First-principles data

| Compound | Space group | System | Functional | Change of the cell's net moment with one S atom added [μB] |
|---|---|---|---|---|
| HfNb₃C₄ | Pm3̄m | point defect Sᵢ | DFT (r2SCAN) | 0.00 |
| V₃B₂ | P4/mbm | point defect Sᵢ | DFT (r2SCAN) | 0.00 |
| Ni3B | Pnma | interstitial S | DFT (r2SCAN) | 0.00 |
| Ni₄B₃ | Pnma | point defect Sᵢ | DFT (r2SCAN) | 0.00 |
| Co₇NiSi₁₆ | Fm3̄m | point defect Sᵢ | DFT (r2SCAN) | 0.00 |
| GaAl₃O₆ | R3̄ | point defect Sᵢ | DFT (r2SCAN) | 0.00 |
| Ir₃Si₂ | P3̄m1 | point defect Sᵢ | DFT (r2SCAN) | 0.00 |
| Hf₄CN₃ | R3̄m | point defect Sᵢ | DFT (r2SCAN) | 0.00 |